crystal, case, method, remark, interatomic potential at 1.1 Å [eV], interatomic potential at 1.2 Å [eV], interatomic potential at 1.3 Å [eV], interatomic potential at 1.4 Å [eV], interatomic potential at 1.5 Å [eV], interatomic potential at 1.6 Å [eV]
single gas-phase pair of neutral Hf and Hg atoms, "lowest electronic state found, relative to the separate atoms", scalar-relativistic PBE0, "not checked against measurements; lacks spin-orbit coupling, which matters here", 198.0, 127.3, 83.26, 55.18, 36.98, 25.00